DFT results

crystal, symmetry, case, functional, result
K₄TlVMo₂O₁₂, P-3, element: Li, DFT-r2SCAN, avg. E_bind per interstitial Li atom 2.85 eV; average Li intercalation voltage 2.85 V; ΔV/V_0 on Li insertion -0.6 %; lithium atoms accommodated per host formula unit 0.5; ΔE vs. competing phases (Li-filled host) 49 meV atom⁻¹
NiV2O6, C2/m, element: Li, DFT-r2SCAN, avg. E_bind per interstitial Li atom 2.27 eV; average Li intercalation voltage 2.27 V; ΔV/V_0 on Li insertion 8.3 %; lithium atoms accommodated per host formula unit 2
NiMo₂O₇, P2₁2₁2, element: Li, r2SCAN+U, avg. E_bind per interstitial Li atom 3.11 eV; average Li intercalation voltage 3.11 V; ΔV/V_0 on Li insertion -10.3 %; lithium atoms accommodated per host formula unit 1; ΔE vs. competing phases (Li-filled host) 108 meV atom⁻¹
orthorhombic Fe₂W₃O₁₂, -, element: Li, r2SCAN+U, avg. E_bind per interstitial Li atom 3.01 eV; average Li intercalation voltage 3.01 V; ΔV/V_0 on Li insertion 1.6 %; lithium atoms accommodated per host formula unit 2; ΔE vs. competing phases (Li-filled host) 53 meV atom⁻¹
RhVO₄ (rhodium vanadate), Cmcm, element: Li, DFT-HSE06, avg. E_bind per interstitial Li atom 2.35 eV; average Li intercalation voltage 2.35 V; ΔV/V_0 on Li insertion 10.9 %; ΔE vs. competing phases (Li-filled host) 91 meV atom⁻¹; computed bandgap of the Li-filled structure 2.15 eV